Computed values

Within r2SCAN+rVV10//rev-vdW-DF2, MoCp adsorbed on Mo(110) precovered with 10.7 O per nm² (1.12 nm² cell) (remark: the same calculation in rev-vdW-DF2 missed its lab check on clean surfaces; the layer has a lower arrangement that the search missed) is found to have a formation energy (against Mo(s), CH4(g) and H2(g)) of 5.47 eV.